Simulation summary

According to DFT-LDA, (Mg,Ta)-codoped HfO2 in the non-polar Pbcn phase, with Mg on 6.25% and Ta on 12.5% of cation sites (0 GPa, Hf26Ta4Mg2O64 quasirandom supercell, single configuration) (remark: not checked against measurements) has a shortest axis of the pseudocubic unit cell of 4.872 Å, an intermediate axis length of the pseudocubic unit cell of 5.108 Å and a longest pseudocubic lattice parameter of 5.583 Å. At the r2SCAN on rescaled PBEsol geometries level, a free-standing 1.34 nm diameter [0001] nanowire of Co (P63/mmc) (54 atoms per repeat, 300 K, current along the wire) (remark: not checked against measurements; a lower magnetic state may have been missed; the k-mesh may miscount a channel) shows a ballistic Landauer conductance of 16.6 G₀, a ballistic conductance normalised to cross-sectional area of 0.896 ×10¹⁵ S/m², a (G_bal/A)/(G_bal/A)_bulk of 0.656, a σ/σ_bulk in the constant relaxation time approximation with τ = τ_bulk of 0.801 and a majority-spin fraction of the ballistic conductance of 61 %.